First-principles data

Calculations on a Bi-on-Al substitution in L21 NbRu2Al (1 out of 8) with r2SCAN yield a DOS within ~0.4 eV of E$_{F}$ of 0.572 states/eV per atom.

With BEEF-vdW, we obtain for Hf4N5 (I4/m) a DOS within ~0.4 eV of E$_{F}$ of 0.189 states/eV per atom.

Calculations on the (110) surface of HfTa3WC5 (I4mm) (8.9 Å film) with rev-vdW-DF2 (remark: doubtful: it includes the strain energy of another functional's geometry) yield a surface formation energy of 1.9 J/m2.

With optPBE-vdW, we obtain for ZnCd$_{2}$SSe$_{2}$ (P3m1) (remark: doubtful: it includes the strain energy of another functional's geometry) a ΔE$_{f}$ of -0.7 eV/atom.

Calculations on a Ni$_{\mathrm{Pd}}$ center in Pd$_{2}$Ca$_{5}$Ge (Fmmm) (1/8 substitution) with HSEsol yield a DOS within ~0.4 eV of E$_{F}$ of 0.434 states/eV per atom.

With r2SCAN, we obtain for Li substituting for Pt (next to 11 Pt and 1 Ti) in TiPt8 (I4/mmm) (4.17% Li) an a of 8.333 Å, a length of lattice vector c of 3.898 Å, a mean dopant-site bond length (CN = 12) of 2.752 Å and a lattice volume change on a per-atom basis of -0.760 %.

With HSE06, we obtain for Zn$_{4}$Pt$_{4}$Sr$_{3}$ (I-43m) a ν$_{H}$ of 0.365.

Calculations on a Nb$_{\mathrm{Sc}}$ center (next to 7 Ga) in Ga$_{3}$PdSc$_{4}$ (Pmm2) (1/16 substitution) with r2SCAN yield a substitution energy E$_{sub}$ of 1.0 eV.